Crystal & Space group & Functional & CBM effective mass [m₀] \\
\hline
Mg₄Zn₃CdTe₈ & C2 & GGA-PBEsol & 0.13 \\